{"compound": "CeCuOTe", "space_group": "P4/nmm, tetragonal", "method": "PBEsol", "remark": "doubtful", "density of states within about 0.2 eV of the Fermi level [states/eV per atom]": 1.621}
{"compound": "α-B", "space_group": "R-3m, rhombohedral", "system": "Fe substitutional (6-fold site), 1 in 48", "method": "MACE-MPA-0 (machine-learned potential)", "substitution energy [eV]": 2.08}